Crystal; Space group; Method; Remark; Mixing energy relative to Ba2MgS2Br2 and Ba2MgS2Cl2 in the I4/mmm structure [meV/atom]
Ba2MgS2BrCl; I4mm, No. 107; WC; doubtful: it includes the strain energy of another functional's geometry; 1.620